Simulation summary

PBE0-D3(BJ) on r2SCAN+rVV10 geometries predicts that the reaction Si-H + HCl → Si-Cl + H2 of one molecule with one Si-H bond in hydrogenated a-SiCN containing 21 atom % H (Si₄₆N₃₂C₂₆H₂₈ supercell) (at one 1.49 Å bond picked for a low transition state, with the attacked Si bonded to 1 H and 3 C, and the leaving H to 1 Si) (remark: the same calculation in r2SCAN+rVV10 missed its lab check on reaction energies; the glass is a bond-switching model; this glass's gap and easiest reactions may be those of defects) has an energy of reaction (referenced to the free gas and pristine glass, with the byproduct desorbed to the gas phase, negative when favorable) of -0.99 eV. LAK with a full core hole on r2SCAN geometries gives an O atom (of a hydroxyl; neighbours In at 2.13 Å (which has 5 O), Zn at 2.25 Å (4 O), In at 2.28 Å (6 O); H at 1.018 Å; 1.02 Å from the defect) at interstitial H (charge +1; as a hydroxyl; nearest metals In at 2.5 Å, In at 2.6 Å, Zn at 2.7 Å, In at 2.8 Å and Zn at 2.9 Å) in amorphous ternary oxide containing indium and zinc in a mole ratio of 2 to 1 (1 eV broadening, energy scale calibrated to ZnO's measured peak) (remark: such values missed their lab check; a learned potential made the glass) an O K-edge absorption threshold (taken at a cross-section of 0.25 Mb) of 532.87 eV, an E_centroid (O K-edge XAS, 528–548 eV) of 539.43 eV, a position of the 1st of 2 absorption peaks at the O K edge of 534.8 eV and an O K-edge absorption peak energy (2nd of 2 peaks) of 539.7 eV. r2SCAN meta-GGA gives a titanium dopant on a silicon site adjacent to a carbon self-interstitial in 4H-SiC (4H polytype, charge -1, Cs symmetry, local vibrational mode: the 3rd highest of 3, mostly of atoms other than the defect's C, in a phonon gap) (remark: its lab check passed, but had no case like this) a change in harmonic wavenumber when the defect's carbon-12 atom is replaced by carbon-13 of -1.3 cm⁻¹. optB88-vdW on rev-vdW-DF2 geometries gives an ordered monolayer of the phosphonic acid C10H6F17O3P (R-PO(OH)2 → RPO3H* + H*, R = 1H,1H,2H,2H-perfluorodecyl, H* on a surface anion) on bare MgO(100) surface (3.25 molecules per nm², 2 per cell) (remark: this kind of calculation missed its lab check; such changes were mostly too negative) a surface-dipole contribution to the work function change on coating (vacuum-level step, no band bending) of 2.63 eV. r2SCAN meta-GGA gives a hafnium dopant on an indium site adjacent to an indium vacancy in bixbyite In₂O₃ [#206] (in its lowest form at each charge) (remark: not checked against measurements) a ΔV_rel (q = -2, E_F = E_V) of 3.8 Å^3, a V_rel (q = -2, E_F = CBM) of -7.0 Å^3, a lowest (most negative or least positive) strain derivative of the formation energy among defect orientations, (001) biaxial tension, charge state -2, Fermi level at the valence band maximum of -63 meV/%, an upper bound over defect orientations of the formation energy change per unit tensile biaxial strain in the (001) plane, charge -2, Fermi level at VBM of -27 meV/%, a dE_f/dε for uniaxial stress ∥ [110] (ε > 0 in tension, q = -2, E_F = E_VBM, min. over orientations) of -44 meV/% and a max ∂E_form/∂ε for [110] uniaxial stress, tension positive, maximum taken over orientations, charge state q = -2, ε_F = VBM of 19 meV/%. r2SCAN ΔSCF on r2SCAN+rVV10 geometries predicts that a surface O atom (bonded to Ge, and to In of the adsorbate; level with the adsorbate-free surface's top heavy atom) beside the adsorbed product of the step O-H* + InMe3 → O-InMe2* + CH4 on Ge(100)-(2×1), with one OH and one H on each dimer, and every OH on the same side of the row (coverage 0.78 per nm²) (remark: its lab check passed, but had no case like this; the product may have lower forms) has an O 1s BE (vs. E_vac of the adsorbate-free surface, one-point calibration to experiment) of 533.91 eV. DFT (PBEsol) predicts that randomly distributed substitutional Mg on W sites in cubic W [#229] (12.0 per 100 lattice sites) has a calculated density of 17.5 g/cm3 and a volume change relative to the perfect crystal with the same number of lattice sites (uncertainty at least 0.5 percentage points) of 0.7 %. B2GP-PLYP-D3(BJ)//ωB97X-D3(BJ) predicts that the gas-phase dissociative ionization e⁻ + Cr(CO)5(CNMe) → Cr(CO)5⁺ + CNMe + 2 e⁻ (CNMe: methyl isocyanide) (remark: this method's mean absolute error is over its lab check's limit; the double hybrid and the other functionals disagree; a ground state's spin is unsure) has a thermodynamic energy threshold E_thr at 0 K of 11.15 eV.